Calculated properties

DFT-r2SCAN run on magnesium metal (Mg) (Fm-3m, No. 225), gallium substitutional (Ga_Mg), substituted fraction x = 1/27 finished: substitution energy = -0.26 eV
rev-vdW-DF2 run on GaBP2 (R3m), Si substituting for Ga, 1 in 7 (remark: doubtful) finished: substitution energy = 0.56 eV
DFT-r2SCAN run on rhombohedral perovskite potassium niobium oxide, niobium-site tantalum (Ta_Nb), substituted fraction x = 1/7 finished: substitution energy = -0.59 eV
DFT (LDA) run on W2SSe3 (P3m1), Nb substituting for W (next to 3 S and 3 Se), 1 in 8 (remark: doubtful: it includes the strain energy of another functional's geometry) finished: substitution energy = -0.91 eV
DFT-PBE run on Al2InGaP3As (Cm, No. 8), aluminum-site zinc (Zn_Al) (next to 2 As and 2 P), substituted fraction x = 1/12 (remark: doubtful) finished: substitution energy = 1.28 eV
PBE+D3(BJ) run on ordered In0.5Al0.5P (P-4m2, No. 115), aluminum-site gallium (Ga_Al), substituted fraction x = 1/8 (remark: doubtful: it includes the strain energy of another functional's geometry) finished: substitution energy = 0.43 eV
DFT-r2SCAN run on GeSi2N4 (Imma, No. 74), germanium-site aluminum (Al_Ge), substituted fraction x = 1/4 (remark: doubtful: it includes the strain energy of another functional's geometry) finished: substitution energy = -1.75 eV
DFT-PBEsol run on TaSi4C5 (P3m1, No. 156), carbon-site boron (B_C) (site 3 of 5), substituted fraction x = 1/20 finished: substitution energy = 1.09 eV
PET-OMat-S+D3(BJ) (machine-learned potential) run on zinc(II) oxide (ZnO) (F-43m, No. 216), zinc-site mercury (Hg_Zn), substituted fraction x = 1/16 finished: substitution energy = 2.72 eV
DFT (LDA) run on WMoTe4 (P-6m2), As substituting for Te (next to 3 Mo), 1 in 16 (remark: doubtful: it includes the strain energy of another functional's geometry) finished: substitution energy = 0.75 eV
DFT-r2SCAN run on Pb3SnSeTe3 (P4/mmm, No. 123), selenium-site phosphorus (P_Se), substituted fraction x = 1/4 finished: substitution energy = 1.75 eV
DFT-PBEsol run on Cd2Hg4S3Te3 (P3m1, No. 156), sulfur-site bismuth (Bi_S) (next to 3 Cd and 1 Hg), substituted fraction x = 1/9 finished: substitution energy = 1.86 eV
DFT (LDA) run on ordered Cd0.5Hg0.5S (P3m1, No. 156), sulfur-site selenium (Se_S) (next to 1 Cd and 3 Hg), substituted fraction x = 1/18 (remark: doubtful: it includes the strain energy of another functional's geometry) finished: substitution energy = 0.23 eV
PET-OMat-S (machine-learned potential) run on NiCu (P-6m2, No. 187), nickel-site platinum (Pt_Ni), substituted fraction x = 1/18 finished: substitution energy = -0.45 eV
rev-vdW-DF2 run on 1T-titanium(IV) sulfide, titanium-site vanadium, doped at 1 in 9, biaxially strained by +1% in the (0001) plane finished: substitution energy = 1.63 eV
PBE+D3(BJ) run on ordered GaSe0.625S0.375 (P3m1, No. 156), gallium-site silicon (Si_Ga) (site 7 of 8), substituted fraction x = 1/24 finished: substitution energy = 1.72 eV
r2SCAN+rVV10 run on Mg6SnPbO2 (I4/mmm, No. 139), oxygen-site boron (B_O), substituted fraction x = 1/6 (remark: doubtful: it includes the strain energy of another functional's geometry) finished: substitution energy = 6.99 eV
WC run on NiAs-type palladium monotelluride, palladium-site indium (In_Pd), substituted fraction x = 1/16 (remark: doubtful: it includes the strain energy of another functional's geometry) finished: substitution energy = 0.68 eV
PET-OMAD-S (machine-learned potential) run on Ga3Al2As4Sb (Cm, No. 8), gallium-site silicon (Si_Ga) (site 3 of 3), substituted fraction x = 1/9 finished: substitution energy = 0.85 eV
DFT-PBE run on PdPb2 (I4/mcm, No. 140), palladium-site platinum (Pt_Pd), substituted fraction x = 1/8 finished: substitution energy = 0.15 eV
DFT-PBE run on InGaAsSb (R3m, No. 160), indium-site mercury (Hg_In), substituted fraction x = 1/7 finished: substitution energy = 0.97 eV
PET-OMat-S (machine-learned potential) run on Na2Ga2Se3 (C2/m, No. 12), selenium-site bromine (Br_Se) (site 1 of 2), substituted fraction x = 1/12 finished: substitution energy = 0.14 eV
PET-OMat-S (machine-learned potential) run on Li6CoCl8 (I4/mmm, No. 139), lithium-site zinc (Zn_Li), substituted fraction x = 1/12 finished: substitution energy = 2.29 eV
DFT-PBE run on Pt3GeSi (Cmcm, No. 63), germanium-site antimony (Sb_Ge), substituted fraction x = 1/6 finished: substitution energy = 0.60 eV